formula; space group; method; theoretical Eg^dir (G0W0+SOC) [eV]; theoretical offset of the smallest direct gap above the band gap in G0W0 with SOC [eV]
Y2Th4SnSe12; P-1; G0W0@r2SCAN (with r2SCAN's spin-orbit coupling added); 1.06; 0.28
triclinic NbTe2I2; #2; G0W0@r2SCAN (with r2SCAN's spin-orbit coupling added); 1.22; 0.05